Computed values

Formula, Case, Functional, Remark, Result
Pca2_1 ZrO2 (011) slab in vacuum (3 cation layers), "bulk polarization along c, pristine surfaces, named by the polarization of the unrelaxed slab", r2SCAN+rVV10, "not checked against measurements; the film left that phase as it relaxed, and what it became depends on the search", mean bond length of O bound to 2 cations (at the polarization's negative face) 1.98 Å; mean Bader charge of O bound to 2 cations (at the polarization's negative face) -1.22 e; mean bond length of O bound to 3 cations (at the polarization's negative face) 2.12 Å; mean Bader charge of O bound to 3 cations (at the polarization's negative face) -1.35 e
Pca2_1 HfO2 (011) slab in vacuum (3 cation layers), "bulk polarization along c, pristine surfaces, named by the polarization of the unrelaxed slab", r2SCAN+rVV10, "not checked against measurements; the film left that phase as it relaxed, and what it became depends on the search", mean bond length of O bound to 2 cations (at the polarization's positive face) 2.01 Å; mean Bader charge of O bound to 2 cations (at the polarization's positive face) -1.30 e; mean bond length of O bound to 3 cations (at the polarization's positive face) 2.13 Å; mean Bader charge of O bound to 3 cations (at the polarization's positive face) -1.30 e
Pca2_1 Hf0.5Zr0.5O2 (001) slab in vacuum (12 cation layers), "polar axis [001], Hf planes alternating with Zr planes, 1×2 cell, 1 × (O²⁻ adsorbed on the + face, O²⁻ removed from the − face) per 53 Å² cell", r2SCAN+rVV10, not checked against measurements, mean bond length of O bound to 2 cations (at the polarization's positive face) 1.98 Å; mean Bader charge of O bound to 2 cations (at the polarization's positive face) -1.27 e; mean bond length of O bound to 4 cations (at the polarization's positive face) 2.24 Å; mean Bader charge of O bound to 4 cations (at the polarization's positive face) -1.38 e
a free-standing (001) film of 6 cation layers cut from anatase (I41/amd) TiO2, "2×2 cell, with 3 NH3 taken up on each face per 57 Å² cell", r2SCAN+rVV10, not checked against measurements; sensitive to the arrangement of H, mean bond length of O bound to 2 cations (at the face with the higher vacuum level) 1.80 Å; mean Bader charge of O bound to 2 cations (at the face with the higher vacuum level) -1.09 e; mean bond length of O bound to 3 cations (at the face with the higher vacuum level) 1.97 Å; mean Bader charge of O bound to 3 cations (at the face with the higher vacuum level) -1.21 e; mean bond length of OH bound to 2 cations (at the face with the higher vacuum level) 2.04 Å; mean Bader charge of OH bound to 2 cations (at the face with the higher vacuum level) -0.64 e
freestanding (001)-oriented rutile GeO2 (P42/mnm) film 3 cation layers thick, "symmetry-restricted, without adsorbates", r2SCAN+rVV10, not checked against measurements; keeps its phase only while its symmetry is held, mean bond length of O bound to 2 cations (at the surface) 1.93 Å; mean Bader charge of O bound to 2 cations (at the surface) -1.14 e